[DFT (PBEsol)] YZr2N3 [I4/mmm], -0.5% biaxial strain in the (001) plane (remark: without LO-TO splitting): top zone-centre optical mode = 507 cm⁻¹
[DFT (PBEsol)] MgSnZn2Te4 [C2/m]: Debye temperature from elastic wave velocities = 230.4 K